Computed values

formula; case; functional; remark; result
pair of neutral Kr and W atoms in vacuum; unrestricted formalism, lowest electronic state obtained; scalar-relativistic CCSD(T); unlike r2SCAN's; "net number of unpaired spins (2.2 Å apart) 4; net number of unpaired spins (2.4 Å apart) 4"
pair of neutral C and Ar atoms in vacuum; unrestricted formalism, lowest electronic state obtained; scalar-relativistic r2SCAN; -; "net number of unpaired spins (1.4 Å apart) 2; net number of unpaired spins (1.5 Å apart) 2; net number of unpaired spins (1.6 Å apart) 2; net number of unpaired spins (1.8 Å apart) 2; net number of unpaired spins (2 Å apart) 2; net number of unpaired spins (2.2 Å apart) 2"
pair of neutral Na and Sn atoms in vacuum; unrestricted formalism, lowest electronic state obtained; scalar-relativistic MP2; unlike r2SCAN's; net number of unpaired spins (1 Å apart) 3
an isolated pair of neutral Ag atoms; lowest electronic state found, spin-unrestricted; scalar-relativistic r2SCAN; -; "net number of unpaired spins (1.4 Å apart) 0.00; net number of unpaired spins (1.5 Å apart) 0.00; net number of unpaired spins (1.6 Å apart) 0.00; net number of unpaired spins (1.8 Å apart) 0.00; net number of unpaired spins (2 Å apart) 0.00; net number of unpaired spins (2.2 Å apart) 0.00"
pair of neutral K and Fe atoms in vacuum; unrestricted formalism, lowest electronic state obtained; scalar-relativistic r2SCAN; -; "net number of unpaired spins (1.1 Å apart) 1; net number of unpaired spins (1.2 Å apart) 1; net number of unpaired spins (1.3 Å apart) 1; net number of unpaired spins (1.4 Å apart) 1; net number of unpaired spins (1.5 Å apart) 1; net number of unpaired spins (1.6 Å apart) 1"
pair of neutral Li and N atoms in vacuum; unrestricted formalism, lowest electronic state obtained; scalar-relativistic MP2; unlike r2SCAN's; net number of unpaired spins (1.1 Å apart) 0.00
an isolated pair of neutral Sr and Hf atoms; lowest electronic state found, spin-unrestricted; scalar-relativistic CCSD(T); unlike r2SCAN's; "net number of unpaired spins (1.2 Å apart) 0.00; net number of unpaired spins (2 Å apart) 0.00; net number of unpaired spins (2.2 Å apart) 0.00"
pair of neutral Ag and Re atoms in vacuum; unrestricted formalism, lowest electronic state obtained; scalar-relativistic LDA; unlike r2SCAN's; "net number of unpaired spins (1.4 Å apart) 2; net number of unpaired spins (1.8 Å apart) 4; net number of unpaired spins (2 Å apart) 4; net number of unpaired spins (2.2 Å apart) 4; net number of unpaired spins (2.4 Å apart) 4"
Rb–Rb pair (neutral atoms, isolated); unrestricted formalism, lowest electronic state obtained; scalar-relativistic MP2; unlike r2SCAN's; "net number of unpaired spins (0.3 Å apart) 0.00; net number of unpaired spins (1 Å apart) 0.00; net number of unpaired spins (1.2 Å apart) 2; net number of unpaired spins (1.3 Å apart) 0.00"
pair of neutral La and W atoms in vacuum; unrestricted formalism, lowest electronic state obtained; scalar-relativistic CCSD(T); unlike r2SCAN's; net number of unpaired spins (2 Å apart) 3
pair of neutral Li and V atoms in vacuum; unrestricted formalism, lowest electronic state obtained; scalar-relativistic ωB97M-V; unlike r2SCAN's; "net number of unpaired spins (0.2 Å apart) 0.00; net number of unpaired spins (0.25 Å apart) 0.00; net number of unpaired spins (0.3 Å apart) 0.00; net number of unpaired spins (1.1 Å apart) 0.00; net number of unpaired spins (1.2 Å apart) 0.00; net number of unpaired spins (1.3 Å apart) 4"
pair of neutral Xe and Ba atoms in vacuum; unrestricted formalism, lowest electronic state obtained; scalar-relativistic CCSD(T); unlike r2SCAN's; net number of unpaired spins (0.9 Å apart) 2